Ta5Ge3B in P6_3/mcm, r2SCAN structure / HSE06 hybrid DFT / ballistic conductance per area (across the (0001) plane) 0.544 ×10¹⁵ S/m² / ballistic conductance per area (across the (10-10) plane) 0.407 ×10¹⁵ S/m² / ballistic conductance per area (across the (11-20) plane) 0.414 ×10¹⁵ S/m² / ballistic conductance per area (across the (10-11) plane) 0.488 ×10¹⁵ S/m²
wurtzite GaN with Zn on 25% of the cation sites and Nb on 12.5% of the cation sites, stress-free, one quasi-random Ga30Zn12Nb6N48 cell / r2SCAN+rVV10 / effective coordination number of N 3.9 / mean bond length of N 1.966 Å